Computed values

formula & system & functional & remark & result \\
\hline
CH$_3$C(CH)NCCHN(ads) on CoSi(100) with Co/Si termination & - & rev-vdW-DF2 & - & shortest adsorbate-to-substrate C–Si bond distance 1.89 Å; shortest adsorbate-to-substrate C–Co bond distance 1.93 Å; shortest adsorbate-to-substrate N–Si bond distance 1.77 Å; shortest adsorbate-to-substrate N–Co bond distance 1.87 Å; maximum C-C bond length within the adsorbate 1.51 Å; largest C-N bond length inside the adsorbate 1.37 Å \\
CH$_3$N(CH$_3$)CH$_2$CH* on NiSi(010) (Ni/Si termination, cell with b < a < c) & - & rev-vdW-DF2 & - & shortest adsorbate-to-substrate C–Si bond distance 1.96 Å; shortest adsorbate-to-substrate N–Ni bond distance 2.09 Å; C–C bond length in the adsorbate 1.53 Å; largest C-N bond length inside the adsorbate 1.49 Å \\
CHC(C)CHCHC/NiSi$_2$(111) (Si-terminated) & - & rev-vdW-DF2 & the surface itself rearranges & shortest adsorbate-to-substrate C–Si bond distance 1.83 Å; shortest adsorbate-to-substrate C–Ni bond distance 1.97 Å; maximum C-C bond length within the adsorbate 1.46 Å; largest C-H bond length inside the adsorbate 1.10 Å \\
CH3C(CH2)CH3 adsorbed on Mo/Si-terminated tetragonal MoSi2(110) & - & rev-vdW-DF2 & - & shortest adsorbate-to-substrate C–Si bond distance 1.97 Å; shortest adsorbate-to-substrate C–Mo bond distance 2.57 Å; shortest adsorbate-to-substrate H–Mo bond distance 2.04 Å; adsorbate C–H bond length 1.15 Å; maximum C-C bond length within the adsorbate 1.53 Å \\
CH2NH adsorbed on Si-terminated ZrSi2(021) (axes c < a < b) & - & rev-vdW-DF2 & - & shortest adsorbate-to-substrate C–Si bond distance 1.96 Å; shortest adsorbate-to-substrate N–Si bond distance 1.88 Å; shortest adsorbate-to-substrate N–Zr bond distance 2.37 Å; adsorbate C–H bond length 1.10 Å; adsorbate C–N bond length 1.49 Å; adsorbate N–H bond length 1.03 Å \\
CCCHCO/CoSi$_2$(111) (Si-terminated) & - & rev-vdW-DF2 & - & shortest adsorbate-to-substrate C–Si bond distance 1.86 Å; shortest adsorbate-to-substrate C–Co bond distance 1.93 Å; shortest adsorbate-to-substrate O–Si bond distance 1.79 Å; maximum C-C bond length within the adsorbate 1.43 Å; adsorbate C–H bond length 1.09 Å; adsorbate C–O bond length 1.34 Å \\
CH2CCH adsorbed on Si-terminated IrSi(011) (axes b < a < c) & - & rev-vdW-DF2 & - & shortest adsorbate-to-substrate C–Si bond distance 1.85 Å; shortest adsorbate-to-substrate C–Ir bond distance 2.24 Å; adsorbate C–H bond length 1.09 Å; maximum C-C bond length within the adsorbate 1.51 Å \\
CHCHCHCHC adsorbed on Si-terminated C54-TiSi2(111) & - & rev-vdW-DF2 & the surface itself rearranges & shortest adsorbate-to-substrate C–Si bond distance 1.83 Å; shortest adsorbate-to-substrate C–Ti bond distance 2.33 Å; maximum C-C bond length within the adsorbate 1.42 Å; largest C-H bond length inside the adsorbate 1.10 Å \\
atomic C surface species on the Si-terminated (110) face of Mo$_5$Si$_3$ & - & rev-vdW-DF2 & - & shortest adsorbate-to-substrate C–Si bond distance 1.89 Å; shortest adsorbate-to-substrate C–Mo bond distance 1.98 Å \\
SiI2CH2CHCH2 adsorbed on Si-terminated MnP-type RhSi(011) (axes b < a < c) & - & rev-vdW-DF2 & some starts fell apart, so it may be short-lived & shortest adsorbate-to-substrate C–Si bond distance 1.96 Å; shortest adsorbate-to-substrate Si–Rh bond distance 2.32 Å; shortest adsorbate-to-substrate I–Si bond distance 2.71 Å; shortest adsorbate-to-substrate I–Rh bond distance 3.04 Å; maximum C-C bond length within the adsorbate 1.57 Å; adsorbate C–Si bond length 1.92 Å \\
CH3CH adsorbed on Si-terminated TiSi(210) (axes b < c < a) & - & rev-vdW-DF2 & - & shortest adsorbate-to-substrate C–Si bond distance 1.89 Å; shortest adsorbate-to-substrate C–Ti bond distance 2.20 Å; shortest adsorbate-to-substrate H–Ti bond distance 2.04 Å; largest C-H bond length inside the adsorbate 1.15 Å; C–C bond length in the adsorbate 1.51 Å \\
MeCpH adsorbed on Si-terminated PtSi(011) (axes b < a < c) & MeCpH: 1-methylcyclopentadiene & rev-vdW-DF2 & - & shortest adsorbate-to-substrate C–Si bond distance 1.94 Å; maximum C-C bond length within the adsorbate 1.56 Å \\
COH/RuSi(110) (CsCl-type, Ru/Si-terminated) & - & rev-vdW-DF2 & - & shortest adsorbate-to-substrate C–Si bond distance 1.86 Å; shortest adsorbate-to-substrate C–Ru bond distance 2.08 Å; adsorbate C–O bond length 1.35 Å; adsorbate O–H bond length 0.98 Å \\
HCO/Mo$_3$Si(110) (Si-terminated) & - & rev-vdW-DF2 & - & shortest adsorbate-to-substrate C–Si bond distance 2.03 Å; shortest adsorbate-to-substrate C–Mo bond distance 2.16 Å; shortest adsorbate-to-substrate O–Mo bond distance 2.03 Å; adsorbate C–H bond length 1.11 Å; adsorbate C–O bond length 1.36 Å \\
cyclo[CH2CH2CH2CHCHCH] adsorbed on Si-terminated tetragonal WSi2(112) & - & rev-vdW-DF2 & - & shortest adsorbate-to-substrate C–Si bond distance 1.96 Å; maximum C-C bond length within the adsorbate 1.53 Å \\
CH$_2$CCC on (010)-oriented ScSi with a mixed Sc/Si terminating layer (crystal axes chosen so that c < a < b) & - & rev-vdW-DF2 & - & shortest adsorbate-to-substrate C–Si bond distance 1.94 Å; shortest adsorbate-to-substrate C–Sc bond distance 2.21 Å; maximum C-C bond length within the adsorbate 1.43 Å; adsorbate C–H bond length 1.10 Å \\